When Mn₂Sb(100) surface [P4/nmm] (thickness t = 3.9 Å) is calculated with MACE-MPA-0 (machine-learned potential) (remark: not the ground state), the surface energy is 1.0 J/m2.